Calculated properties

Within r2SCAN+D3(BJ), In<sub>2</sub>La<sub>2</sub>S<sub>5</sub>Se (space group Cm) is found to have a calculated band gap E<sub>g</sub> of 0.65 eV. Within PET-MAD-S 1.6 (machine-learned potential), BaBi<sub>2</sub>Pd (space group Cmcm) is found to have a ΔE<sub>f</sub> of -0.78 eV atom⁻¹. Within PET-MAD-S 1.6 (machine-learned potential), W4Ir2PtAg (space group Pmm2) (-1% biaxial strain in the (001) plane) is found to have an E<sub>strained</sub> − E<sub>unstrained</sub> of 5.046 meV/atom and a mean in-plane stress σ<sub>∥</sub> (positive = tensile) of -5.430 GPa. Co<sub>3</sub>Ni<sub>4</sub>RuSi<sub>4</sub> (space group P-1) (-2% biaxial strain in the (100) plane) was studied in r2SCAN, where its length of lattice vector a equals 6.336 Å, its b-axis lattice constant equals 6.159 Å, its c lattice constant equals 7.713 Å, its theoretical density equals 8.097 g/cc, its mean nearest-neighbour distance equals 2.272 Å and its minimum distance from Si to its nearest neighbors equals 2.242 Å. Al<sub>2</sub>FeSc (space group Cmcm) (spins ferromagnetic) was studied in optPBE-vdW (remark: doubtful: it includes the strain energy of another functional's geometry), where its ΔE<sub>f</sub> equals -0.40 eV atom⁻¹. K<sub>3</sub>Se<sub>3</sub>TaTe (space group Cmc2<sub>1</sub>) was studied in PET-OMat-S (machine-learned potential), where its ΔE<sub>f</sub> equals -1.05 eV atom⁻¹. Within PBEsol, MgRh<sub>2</sub>Ta (space group P4/mmm) is found to have a theoretical density of 11.09 g/cc, a mean nearest-neighbour distance of 2.697 Å, a length of lattice vector a of 3.057 Å, a c lattice constant of 6.587 Å and an average of the 14 shortest interatomic distances from the Rh site of 2.897 Å. Al<sub>4</sub>Co<sub>5</sub>Cu (space group P4/mmm) (at 5 GPa) was studied in rVV10, where its V/N equals 11.3 Å3/atom.